compound; space group; case; functional; remark; result
Mg4YAu5; No. 123; Al dopant on a Mg site (next to 8 Au and 6 Mg), 1/16 substitution; SOGGA; -; N(E) within ~0.4 eV of EF 0.385 states/eV per atom
Cd3Zn3S4Se2; No. 115; neutral missing Zn atom (next to 4 S), 24-atom simulation cell; r²SCAN; doubtful: the moment doesn't fit the electron count, so bands are partly filled on this k-mesh; "total spin moment ms of the cell 1.597 Bohr magnetons; max. atomic spin moment ms 0.240 Bohr magnetons"
MnFe3Co3Pt; No. 99; Ag dopant on a Mn site, 1/4 substitution; PBEsol; not the ground state; "lattice constant a 3.606 Å; lattice parameter c 7.242 Å; average distance from the dopant site to its 12 nearest neighbors 2.647 Å; relative change in volume per atom 1.501 %"
Pd2NiF8; No. 12; (100) face, t_film = 8.9 Å; SOGGA; "not the ground state; doubtful"; magnetic moment per atom 0.1 Bohr magnetons per atom
Co2Pt4CuAl; No. 8; (010) face, t_film = 4.1 Å; HSE06; -; magnetic moment per atom 0.7 Bohr magnetons per atom
La2ScPt3Si4; No. 115; neutral Pt on the Si site (site 2 of 3), 30-atom simulation cell; optB88-vdW; -; N(E) within ~0.4 eV of EF 0.504 states/eV per atom
RaIrPtSe6; P312; -; mBEEF; doubtful: it includes the strain energy of another functional's geometry; E_f -0.5 eV per atom
FrTl2F7; No. 65; neutral F interstitial, 30-atom simulation cell; HLE16; -; "total spin moment ms of the cell 0.998 Bohr magnetons; max. atomic spin moment ms 0.653 Bohr magnetons"
ordered In0.8Al0.2Sb; No. 82; Ti dopant on an Al site, 1/4 substitution; vdW-DF2; doubtful: it includes the strain energy of another functional's geometry; ΔE_sub 0.9 eV
Sr4PbO5; I4; neutral Sr-on-Pb antisite, 40-atom cell, from the pure elements; r2SCAN+rVV10; doubtful: it includes the strain energy of another functional's geometry; E_form -3.5 eV
TlCO2H; -; (001)-cut slab, about 9 Å thick, with sulfur in place of the outermost oxygen; MS0; -; electron affinity χ 3.6 eV
TiNb2Si6; No. 21; As dopant on a Si site (next to 4 Nb, 9 Si and 1 Ti), 1/24 substitution; r²SCAN; -; N(E) within ~0.4 eV of EF 0.287 states/eV per atom
AlGa5Te6; No. 8; -; HSE06+D3(BJ); doubtful: the k-mesh, or the interpolation on it, may be too coarse; "Hill shear modulus 22.18 GPa; aggregate Young's modulus Y (VRH) 54.34 GPa"
triiron silicide; No. 194; (0001) face, t_film = 6.1 Å; HSE06; doubtful; work function φ 4.7 eV
NbVI6; No. 162; neutral vanadium on the I site, 24-atom simulation cell; r2SCAN+D3(BJ); doubtful; "total spin moment ms of the cell 5.953 Bohr magnetons; max. atomic spin moment ms 2.630 Bohr magnetons"
TaMoS3Se; No. 164; neutral Ta on the Mo site, 36-atom simulation cell, with respect to the elemental phases; LDA; doubtful: it includes the strain energy of another functional's geometry; E_form -0.8 eV